We ran PET-OMAD-S (machine-learned potential) on Hg4SSe2Te (space group Cm) and found that its E_f is -0.17 eV atom⁻¹.
We ran SCAN on N4TaW2Zr (space group R-3m) (remark: doubtful: it includes the strain energy of another functional's geometry) and found that its E_f is -0.56 eV atom⁻¹.
When CHfNZr (space group Cm) is calculated with DFT (r2SCAN), the E_f is -1.62 eV atom⁻¹.
When YLuAl2O6 (space group I-42m) is calculated with DFT (LDA), the E_f is -3.64 eV atom⁻¹.
We ran DFT-PBEsol on BaK2S2 (space group P-3m1) and found that its E_f is -1.46 eV atom⁻¹.
We ran DFT-PBEsol on GaNiO3 (space group R-3) (remark: not the ground state; doubtful: the run may have ended in a false, metastable or unconverged electronic or spin state) and found that its E_f is -1.32 eV atom⁻¹.
We ran LAK on Cd6S5Se (space group P3m1) (remark: doubtful: it includes the strain energy of another functional's geometry) and found that its E_f is -0.92 eV atom⁻¹.
When A-site-ordered perovskite calcium copper ruthenate is calculated with MACE-MPA-0 (machine-learned potential), the E_f is -1.21 eV atom⁻¹.
When S2Se2SnW (space group P3m1) is calculated with rev-vdW-DF2, the E_f is -0.34 eV atom⁻¹.
We ran rev-vdW-DF2 on S3SeW2 (space group Pm) (remark: doubtful: it includes the strain energy of another functional's geometry) and found that its E_f is -0.87 eV atom⁻¹.
When GaO6SbSr2 (space group P4/mbm) is calculated with vdW-DF-cx (remark: doubtful: it includes the strain energy of another functional's geometry), the E_f is -2.38 eV atom⁻¹.
We ran PET-OMAD-S (machine-learned potential) on Mo6SbTe8 (space group R-3) and found that its E_f is -0.14 eV atom⁻¹.